Calculated properties

| Compound | System | Method | Remark | Tension-positive in-plane stress of the strain-matched bulk in the direction of the 5.19 Å cell edge [GPa] | Bulk in-plane stress normal to the 5.19 Å cell axis at the film's strain (negative if compressive) [GPa] | Magnitude of the in-plane shear stress along the 5.19 Å cell edge in the bulk crystal at the same strain [GPa] |
|---|---|---|---|---|---|---|
| vacuum-separated HfO2 (010) slab containing 6 cation planes and constructed from the non-centrosymmetric orthorhombic structure (space group Pca2_1) | polar c direction, ε_∥ = +3% (biaxial), both faces bare | r2SCAN+rVV10 | not checked against measurements | 11.66 | 9.88 | 0.00 |
| vacuum-separated Hf0.5Zr0.5O2 (001) slab containing 6 cation planes and constructed from the non-centrosymmetric orthorhombic structure (space group Pca2_1) | polar axis c, Hf and Zr in alternate planes, at +3% biaxial strain, bare, faces named by its polarization as cut | r2SCAN+rVV10 | not checked against measurements | 12.70 | 10.90 | 0.05 |